First-principles data

BaIrO₃ (barium iridium oxide) (P6₃mc) was studied in r²SCAN, where its average QTAIM atomic volume of Ba equals 23.5 Å^3, its average QTAIM atomic volume of Ir equals 11.9 Å^3 and its average QTAIM atomic volume of O equals 12.8 Å^3.
ZrCoPt2 (P4/mmm) was studied in r²SCAN, where its average QTAIM atomic volume of Zr equals 11.6 Å^3, its average QTAIM atomic volume of Co equals 12.0 Å^3 and its average QTAIM atomic volume of Pt equals 18.9 Å^3.
Within r²SCAN+rVV10, Rb₂K₂OCl₂ (I4/mmm) is found to have an average QTAIM atomic volume of Rb of 30.4 Å^3, an average QTAIM atomic volume of K of 20.6 Å^3, an average QTAIM atomic volume of O of 18.9 Å^3 and an average QTAIM atomic volume of Cl of 41.1 Å^3.
Ba2YInS5 (Cmc21) was studied in r²SCAN+rVV10, where its average QTAIM atomic volume of Ba equals 25.9 Å^3, its average QTAIM atomic volume of Y equals 14.7 Å^3, its average QTAIM atomic volume of In equals 18.0 Å^3 and its average QTAIM atomic volume of S equals 30.8 Å^3.
Within r²SCAN, intermetallic Mg₅Zn₄Sn (P4/mmm) is found to have an average QTAIM atomic volume of Mg of 6.7 Å^3, an average QTAIM atomic volume of Zn of 29.1 Å^3 and an average QTAIM atomic volume of Sn of 36.5 Å^3.
Within r²SCAN, Sr₂ZrPd₃Sb₄ (strontium zirconium palladium antimonide) (P4̄m2) is found to have an average QTAIM atomic volume of Sr of 19.9 Å^3, an average QTAIM atomic volume of Zr of 17.6 Å^3, an average QTAIM atomic volume of Pd of 23.7 Å^3 and an average QTAIM atomic volume of Sb of 29.3 Å^3.
Within r²SCAN, BaPt4Ga6 (P-6m2) is found to have an average QTAIM atomic volume of Ba of 23.1 Å^3, an average QTAIM atomic volume of Pt of 22.4 Å^3 and an average QTAIM atomic volume of Ga of 13.9 Å^3.
Within r²SCAN+rVV10, Ca₃In₂Br₈ (calcium indium bromide) (C2/m) is found to have an average QTAIM atomic volume of Ca of 13.7 Å^3, an average QTAIM atomic volume of In of 32.8 Å^3 and an average QTAIM atomic volume of Br of 41.8 Å^3.
Ba₃Gd₂IrO₉ (barium gadolinium iridium oxide) (P3̄m1) was studied in r²SCAN, where its average QTAIM atomic volume of Ba equals 24.0 Å^3, its average QTAIM atomic volume of Gd equals 13.7 Å^3, its average QTAIM atomic volume of Ir equals 10.4 Å^3 and its average QTAIM atomic volume of O equals 14.1 Å^3.
NdCu₂Ge₂ (neodymium copper germanide) (I4/mmm) was studied in r²SCAN, where its average QTAIM atomic volume of Nd equals 19.6 Å^3, its average QTAIM atomic volume of Cu equals 14.3 Å^3 and its average QTAIM atomic volume of Ge equals 19.5 Å^3.
Within r²SCAN, Y₂Ru₃Si (yttrium ruthenium silicide) (R3̄m) is found to have an average QTAIM atomic volume of Y of 14.4 Å^3, an average QTAIM atomic volume of Ru of 19.9 Å^3 and an average QTAIM atomic volume of Si of 15.4 Å^3.
Within r²SCAN+rVV10, Sr₂BiAlTe₅ (strontium bismuth aluminum telluride) (Cmc2₁) is found to have an average QTAIM atomic volume of Sr of 20.9 Å^3, an average QTAIM atomic volume of Bi of 26.3 Å^3, an average QTAIM atomic volume of Al of 8.6 Å^3 and an average QTAIM atomic volume of Te of 45.1 Å^3.
Within r²SCAN, La3NiSiS7 (P1) is found to have an average QTAIM atomic volume of La of 20.9 Å^3, an average QTAIM atomic volume of Ni of 12.9 Å^3, an average QTAIM atomic volume of Si of 5.4 Å^3 and an average QTAIM atomic volume of S of 27.2 Å^3.
Within r²SCAN, CdCr₄Se₈ (cadmium chromium selenide) (F4̄3m) is found to have an average QTAIM atomic volume of Cd of 20.8 Å^3, an average QTAIM atomic volume of Cr of 10.7 Å^3 and an average QTAIM atomic volume of Se of 28.5 Å^3.
Sr2CaRh4Sn3 (P-4m2) was studied in r²SCAN, where its average QTAIM atomic volume of Sr equals 19.4 Å^3, its average QTAIM atomic volume of Ca equals 13.2 Å^3, its average QTAIM atomic volume of Rh equals 25.6 Å^3 and its average QTAIM atomic volume of Sn equals 24.2 Å^3.
Within r²SCAN, Mg2AgZnGa (P21/m) is found to have an average QTAIM atomic volume of Mg of 7.0 Å^3, an average QTAIM atomic volume of Ag of 31.2 Å^3, an average QTAIM atomic volume of Zn of 23.0 Å^3 and an average QTAIM atomic volume of Ga of 22.2 Å^3.
intermetallic Hf₃VFe₄ (P4/mmm) was studied in r²SCAN, where its average QTAIM atomic volume of Hf equals 14.0 Å^3, its average QTAIM atomic volume of V equals 11.5 Å^3 and its average QTAIM atomic volume of Fe equals 16.7 Å^3.
Sc₆P₂O (P2₁/c) was studied in r²SCAN, where its average QTAIM atomic volume of Sc equals 15.4 Å^3, its average QTAIM atomic volume of P equals 28.1 Å^3 and its average QTAIM atomic volume of O equals 12.4 Å^3.
Cu₂FeTi₃S₈ (copper iron titanium sulfide) (R3̄m) was studied in r²SCAN, where its average QTAIM atomic volume of Cu equals 13.3 Å^3, its average QTAIM atomic volume of Fe equals 10.1 Å^3, its average QTAIM atomic volume of Ti equals 9.0 Å^3 and its average QTAIM atomic volume of S equals 23.1 Å^3.
Within r²SCAN+U, Zr3VF15 (R-3c) is found to have an average QTAIM atomic volume of Zr of 9.2 Å^3, an average QTAIM atomic volume of V of 7.9 Å^3 and an average QTAIM atomic volume of F of 12.8 Å^3.
Within r²SCAN, Ti₃GaC (titanium gallium carbide) (Pmmn) is found to have an average QTAIM atomic volume of Ti of 11.5 Å^3, an average QTAIM atomic volume of Ga of 22.5 Å^3 and an average QTAIM atomic volume of C of 13.3 Å^3.
K₃TcO₂(CN)₄ (P1̄) was studied in r²SCAN, where its average QTAIM atomic volume of K equals 21.2 Å^3, its average QTAIM atomic volume of Tc equals 10.9 Å^3, its average QTAIM atomic volume of C equals 12.5 Å^3, its average QTAIM atomic volume of O equals 17.4 Å^3 and its average QTAIM atomic volume of N equals 24.4 Å^3.
La5Ni2Zn (I4/mcm) was studied in r²SCAN, where its average QTAIM atomic volume of La equals 27.4 Å^3, its average QTAIM atomic volume of Ni equals 23.7 Å^3 and its average QTAIM atomic volume of Zn equals 31.6 Å^3.
Rh₃IrGe₄ (rhodium iridium germanide) (Pm) was studied in r²SCAN, where its average QTAIM atomic volume of Rh equals 16.5 Å^3, its average QTAIM atomic volume of Ir equals 18.7 Å^3 and its average QTAIM atomic volume of Ge equals 13.4 Å^3.
Within r²SCAN+rVV10, C₈H₁₂CuN₆O₄ (P1̄) is found to have an average QTAIM atomic volume of Cu of 10.8 Å^3, an average QTAIM atomic volume of C of 9.7 Å^3, an average QTAIM atomic volume of O of 14.4 Å^3, an average QTAIM atomic volume of N of 11.7 Å^3 and an average QTAIM atomic volume of H of 6.0 Å^3.
Within r²SCAN, CaNi₄SbAs₂ (P4/mmm) is found to have an average QTAIM atomic volume of Ca of 13.1 Å^3, an average QTAIM atomic volume of Ni of 13.8 Å^3, an average QTAIM atomic volume of Sb of 20.0 Å^3 and an average QTAIM atomic volume of As of 20.6 Å^3.
Within r²SCAN+rVV10, Cs₂NaBAs₂ (C2/m) is found to have an average QTAIM atomic volume of Cs of 40.9 Å^3, an average QTAIM atomic volume of Na of 11.1 Å^3, an average QTAIM atomic volume of B of 16.3 Å^3 and an average QTAIM atomic volume of As of 44.8 Å^3.
Within r²SCAN, intermetallic Hf₄MoZn₃ (P4/mmm) is found to have an average QTAIM atomic volume of Hf of 16.2 Å^3, an average QTAIM atomic volume of Mo of 21.6 Å^3 and an average QTAIM atomic volume of Zn of 19.1 Å^3.
Within r²SCAN+rVV10, InSb2Se (R3m) is found to have an average QTAIM atomic volume of In of 21.8 Å^3, an average QTAIM atomic volume of Sb of 30.7 Å^3 and an average QTAIM atomic volume of Se of 31.1 Å^3.
Within r²SCAN+rVV10, Cs₂SrU₃Se₈ (cesium strontium uranium selenide) (R3m) is found to have an average QTAIM atomic volume of Cs of 40.3 Å^3, an average QTAIM atomic volume of Sr of 19.2 Å^3, an average QTAIM atomic volume of U of 21.2 Å^3 and an average QTAIM atomic volume of Se of 39.9 Å^3.
Within r²SCAN+rVV10, K₂HI (Pnma) is found to have an average QTAIM atomic volume of K of 23.3 Å^3, an average QTAIM atomic volume of H of 21.6 Å^3 and an average QTAIM atomic volume of I of 60.2 Å^3.
Within r²SCAN+U, K₄U₃TiO₁₂ (potassium uranium titanium oxide) (I4/mmm) is found to have an average QTAIM atomic volume of K of 17.5 Å^3, an average QTAIM atomic volume of U of 14.7 Å^3, an average QTAIM atomic volume of Ti of 7.5 Å^3 and an average QTAIM atomic volume of O of 14.6 Å^3.